Computed values

Crystal, Symmetry, Method, Result
ScHfAu2Ga2, P-6m2, r²SCAN, Bader volume averaged over Sc sites 11.2 Å^3; Bader volume averaged over Hf sites 14.9 Å^3; Bader volume averaged over Au sites 24.7 Å^3; Bader volume averaged over Ga sites 16.6 Å^3
Na2CdSnCl6, R3, r2SCAN+rVV10, ab-plane hole mass 3.0 mₑ; hole effective mass along c 1.6 mₑ